| Compound | System | Theory | Remark | Atom height above the monolayer mid-plane [Å] | Atoms-in-molecules (AIM) charge on Zr [e] | Minimum Zr–Sn distance [Å] |
|---|---|---|---|---|---|---|
| Zr/1T-SnS₂ monolayer with one upper-face S monovacancy (one Zr atom, no substrate) | at its most stable site | r2SCAN+rVV10 | a lower state that displaces an atom of the sheet isn't counted | -1.50 | 1.80 | 2.85 |